SnGe2SSe2 (P3m1, trigonal) by PET-MAD-S 1.6 (machine-learned potential) (remark: doubtful: it relaxed to a cell whose proportions differ from the given one's by over 8%) => E_form -0.24 eV atom⁻¹
niobium diarsenide (Pa-3, cubic) by LDA (remark: doubtful: it includes the strain energy of another functional's geometry) => E_form 0.20 eV atom⁻¹
SrPtGe (P213) by r²SCAN => E_form -1.01 eV atom⁻¹
In2B2N3As (P3m1) by r2SCAN+rVV10 => E_form -0.09 eV atom⁻¹
Mg3HgZn4Te8 (P3m1) by SevenNet-l3i5 (machine-learned potential) => E_form -0.57 eV atom⁻¹
Ti4HfTe10 (P-3m1, trigonal) by r2SCAN+rVV10 (remark: doubtful: it includes the strain energy of another functional's geometry) => E_form -0.85 eV atom⁻¹
SbGa3Se6 (P21/m) by r2SCAN+D3(BJ) => E_form -0.50 eV atom⁻¹
Sc7P3 (P63mc, hexagonal) by r2SCAN+SOC (remark: doubtful: it includes the strain energy of another functional's geometry) => E_form -1.08 eV atom⁻¹
ZnPbS2 (I-42d, tetragonal) by HSE06 => E_form -0.59 eV atom⁻¹
Sr2RuS4 (I4/mmm) by PBEsol => E_form -1.18 eV atom⁻¹
ScGe2BiTe5 (R3m) by rev-vdW-DF2 => E_form -0.42 eV atom⁻¹
Lu9Al3SO2 (P-3m1) by r²SCAN => E_form -1.19 eV atom⁻¹
CuNiCo2 (P4mm, tetragonal) by HSE06 (remark: doubtful: it includes the strain energy of another functional's geometry) => E_form 0.03 eV atom⁻¹
PtMgLiAs (F-43m, cubic) by r²SCAN => E_form -0.64 eV atom⁻¹
ZrGe2O6 (P-31m, trigonal) by LDA => E_form -2.62 eV atom⁻¹
AlPd2 (P63/mmc, hexagonal) by vdW-DF-cx (remark: doubtful: it includes the strain energy of another functional's geometry) => E_form -0.76 eV atom⁻¹
TiWSiC3 (P3m1, trigonal) by PET-OMat-S (machine-learned potential) => E_form 0.12 eV atom⁻¹
ZnPd2Ag (Fm-3m, cubic), starting from the I4/mmm structure by optB88-vdW => E_form -0.28 eV atom⁻¹
Al4ZnP4S (R3m, rhombohedral) by HSE06 => E_form -0.78 eV atom⁻¹
Pb2O3 (P21/c) by MACE-MPA-0 (machine-learned potential) => E_form -1.13 eV atom⁻¹ [measured: formation enthalpy -1.019 eV/atom (298 K)]
RbCsH2Cl4 (I422, tetragonal) by PBEsol => E_form -1.36 eV atom⁻¹
TaZr2SiGe (Pmc21) by PBEsol => E_form -0.86 eV atom⁻¹
CdRhIrTi (F-43m, cubic) by r²SCAN => E_form -0.55 eV atom⁻¹
C4H3RuO4P (Cc, monoclinic) by r2SCAN+D3(BJ) => E_form -0.54 eV atom⁻¹
Rh2Ta (I41/amd, tetragonal) by OFR2 (remark: doubtful: it includes the strain energy of another functional's geometry) => E_form -0.58 eV atom⁻¹
Ga5Sb3N7As (P3m1, trigonal) by rVV10 => E_form 0.12 eV atom⁻¹
AgRu5Nb4 (C2/m, monoclinic) by PET-MAD-S 1.6 (machine-learned potential) => E_form -0.15 eV atom⁻¹
Sn2InAg4Sb (I4/mmm, tetragonal) by WC (remark: doubtful: it includes the strain energy of another functional's geometry) => E_form 0.21 eV atom⁻¹
BiCrSe2 (R-3m, rhombohedral) by PBEsol => E_form -0.36 eV atom⁻¹
Cu2ZrSb (P63/mmc, hexagonal) by HSE06 => E_form -0.22 eV atom⁻¹
BaCaSeTe (Cm) by r²SCAN => E_form -2.13 eV atom⁻¹
SnPt2 (P63/mmc, hexagonal) by r²SCAN => E_form -0.33 eV atom⁻¹